First-principles data

Q: What does DD-r²SCAN give for the H–O complex (H$_{\mathrm{i}}$–O$_{\mathrm{i}}$) in beta-Si$_{3}$N$_{4}$ (μ$_{tot}$(q = +1) = 0 μB, μ$_{tot}$(q = 0) = 1 μB) (remark: one charge is never the lowest (negative U))?
A: The transition level above valence band (+1/0) is 1.60 eV and the transition level below conduction band (+1/0) is 5.35 eV.

Task: estimate the DD-r²SCAN result for the N–Si complex (N$_{\mathrm{O}}$–Si$_{\mathrm{Ga}}$) in InGaZnO$_{4}$ (indium gallium zinc oxide) in P2/m (cation-ordered supercell, global-minimum configuration found per charge state) (remark: not checked against measurements).
Answer: transition level above valence band (+1/0) 2.16 eV, pressure coefficient of the transition level's height above the valence band (+1/0) -16 meV/GPa and pressure coefficient of the transition level's depth below the conduction band (+1/0) 39 meV/GPa

Q: What does r²SCAN+rVV10 on r²SCAN geometries give for an extra Ga atom in amorphous SiBCN with 8% H (mean over cells' lowest sites) (remark: not checked against measurements; the glass is a bond-switching model; the guest binds to a flaw of the glass in some cells; a charge between them is left out, as it didn't stay on the guest)?
A: The transition level above valence band (+3/+1) is 0.06 eV.

Q: What does HSE06 give for an O interstitial defect (O$_{\mathrm{i}}$) in hawleyite (CdS) (remark: a lower state may be missing; this method missed its lab check)?
A: The transition level above valence band (+1/0) is 0.69 eV and the transition level below conduction band (+1/0) is 1.42 eV.